According to r²SCAN+rVV10 with HSE06 band edges, the 2D heterostructure HfS₃/WSeTe (remark: unreliable, as it has next to no gap; this method failed a lab check: barrier for holes) has a barrier height for holes going from WSeTe to HfS₃ of 1.84 eV. According to r²SCAN+rVV10 with HSE06 band edges, the 2D heterostructure WSi₂N₄/PtSTe (remark: this method failed a lab check: barrier for holes) has a barrier height for holes going from PtSTe to WSi₂N₄ of 0.793 eV.